* calcium tin niobium fluoride (Ca$_7$SnNb$_8$F$_{48}$) (space group #1): r2SCAN (remark: the magnetic order is undecided) total magnetic moment per atom 0.1 Bohr magnetons per atom
* Nb$_4$C$_3$Bi$_2$ (space group #164): r2SCAN crystal density 9.14 g/cm3, energy relative to competing phases 76 meV per atom, atomization energy per atom 6.35 eV/atom, DOS(E$_F$) 0.38 per eV per atom
* WTi$_4$Ge$_5$Sb$_5$ (space group #129): r2SCAN theoretical band gap 0.0 eV
* Pd2CuAg (space group R-3m): r2SCAN+rVV10 formation energy -0.1 eV/atom
* strontium niobium selenide (SrNb$_2$Se$_4$) (space group #19), (001)-oriented surface: r2SCAN+rVV10 (remark: may be polar) surface energy σ 1.1 J/m^2
* scandium titanium tantalum carbide (Sc$_{17}$Ti$_4$Ta$_4$C$_{21}$) (space group #2), (011)-oriented surface: r2SCAN surface energy σ 2.2 J/m^2
* CuAuTlP2 (space group Cmcm): r2SCAN formation energy -0.1 eV/atom
* chromium aluminum carbide (CrAl$_3$C$_3$) (space group #194), compare: mixture: LDA LDA equilibrium volume 10.25 Å³/atom, energy of formation ΔE$_f$ (DFT-LDA) 0.049 eV/atom, maximum local magnetic moment (LDA) 2.06 Bohr magnetons
* lanthanum lutetium chromium oxide (LaLu$_3$Cr$_6$O$_{24}$) (space group #2): r2SCAN compression modulus 71 GPa
* actinium oxide (Ac$_2$O$_3$) (space group #164): HSE06 theoretical band gap 5.0 eV
* rubidium silver indium oxide (RbAgIn$_2$O$_4$) (space group #164): an optimally tuned hybrid (PBE-based, with a spin-orbit correction) excess of the minimum direct energy gap over E$_g$ as predicted by the optimally tuned hybrid 0.88 eV
* Ba4CoTa2NbO12 (space group R-3m), neutral O vacancy: r2SCAN vacancy-induced Δμ$_{tot}$ 0.01 Bohr magnetons
* zinc indium gallium oxide (Zn$_8$In$_3$Ga$_5$O$_{20}$) (space group #160), start: HSE06: G0W0 from HSE06 minimum direct energy gap E$_g$ from HSE06-based G₀W₀ 3.98 eV, excess of the smallest direct quasiparticle bandgap over the fundamental one in one-shot GW from HSE06 0.01 eV
* chromium titanium nitride (CrTi$_2$N$_3$) (space group #12), (10$\bar{1}$)-oriented surface: r2SCAN surface energy σ 1.4 J/m^2
* Y-Pt-Al compound Y$_4$Pt$_9$Al$_{27}$ (space group #12), (001)-oriented surface: r2SCAN WF 4.0 eV
* BiAsO$_4$ (space group #14): PBEsol crystal density 7.20 g/cm3, energy relative to competing phases -128 meV per atom [expt.: density 7.14 g/cm³ (monoclinic, 298 K)]